First-principles data

Cu4Mg2HfTiO8 (C2)
functional: r²SCAN
density: 5.75 g/cm³
energy above competing phases: 36 meV/atom
cohesive energy: 5.55 eV/atom

Li2MgTaNb3O8 (R-3m), gap: G0W0
functional: the Bethe-Salpeter equation (on r²SCAN's bands, from G0W0's gap)
computed photon energy of the first bright exciton (counted from G0W0's gap): 2.41 eV